Pd₄Pt₃Hf (Immm)
functional: r2SCAN+D3(BJ)
calculated band gap: 0.00 eV

(010) KRbSe₅ surface (Cm), 16.8 Å thick layer
functional: DFT-LDA
calculated band gap: 0.83 eV

Ru2PtAl3 (Cmmm)
functional: hybrid DFT (HSE06)
calculated band gap: 0.00 eV

(110) CuPdYLa surface (F4̄3m), 10.0 Å thick layer
functional: DFT (PBEsol)
calculated band gap: 0.00 eV

(101) Ru₅TaSi₄ surface (P4/mmm), 11.4 Å thick layer
functional: DFT (r2SCAN)
calculated band gap: 0.00 eV

Mn₂Ge, slab cut parallel to the (101̄0) plane, with a thickness of about 14 Å
functional: DFT (PBEsol)
calculated band gap: 0.00 eV

(110) ZnCd₂SSe₂ surface (Cmc2₁), 12.4 Å thick layer
functional: DFT (PBEsol)
calculated band gap: 0.96 eV

(112̄0) MoCo₂Si₃ surface (R3m), 3.8 Å thick layer
functional: HSEsol
calculated band gap: 0.00 eV

(100) In₃B₂PAs₄ surface (Imm2), 7.6 Å thick layer
functional: HISS
remark: doubtful
calculated band gap: 0.28 eV

AuRhIrLa₂ (Pm)
functional: PBEsol+DMFT
calculated band gap: 0.00 eV

TiV2Cr (P4/mmm)
functional: DFT (PBEsol)
calculated band gap: 0.00 eV

(001) Pd₈NbTi₂ surface (C2/m), 6.0 Å thick layer
functional: hybrid DFT (HSE06)
calculated band gap: 0.00 eV

Sr6Zn5Al (Cmmm), (010) surface, 16.2 Å film
functional: hybrid DFT (HSE06)
calculated band gap: 0.00 eV

Cu₄Ni₂Y (I4/mmm)
functional: hybrid DFT (HSE06)
calculated band gap: 0.00 eV

(110) Cu₃YLa₂O₆ surface (C2/m), 3.6 Å thick layer
functional: hybrid DFT (HSE06)
calculated band gap: 3.17 eV

(112̄0) ordered Ba₀.₇₅Sr₀.₂₅ surface (P6̄m2), 4.3 Å thick layer
functional: rev-vdW-DF2
calculated band gap: 0.00 eV

(112̄0) ordered LiBaP₀.₅Sb₀.₅ surface (P6̄m2), 7.0 Å thick layer
functional: DFT (r2SCAN)
calculated band gap: 0.83 eV

Sn₃Ge₂C₃ (R3m)
functional: DFT (PBEsol)
calculated band gap: 0.00 eV

Nb4WGe3 (I4/mcm), (101) surface, 11.4 Å film
functional: vdW-DF2
calculated band gap: 0.00 eV

(100) PdRb₂H₄ surface (I4/mmm), 9.0 Å thick layer
functional: DFT (r2SCAN)
calculated band gap: 2.94 eV

(010) GaIn₂P₂Sb surface (Cm), 6.3 Å thick layer
functional: hybrid DFT (HSE06)
calculated band gap: 0.94 eV

LaHfNbN3 (P21/m), (100) surface, 16.7 Å film
functional: vdW-DF-cx
calculated band gap: 0.00 eV

(010) BiSnCuTe₃ surface (P2₁/m), 8.5 Å thick layer
functional: DFT-LDA
calculated band gap: 0.93 eV

Cu5O8 (F-43m)
functional: DFT-LDA
calculated band gap: 0.00 eV